DFT results

HfTi3Si2Ge2 (Pm, #6) | revTPSS (remark: doubtful: it includes the strain energy of another functional's geometry) | formation energy -0.78 eV per atom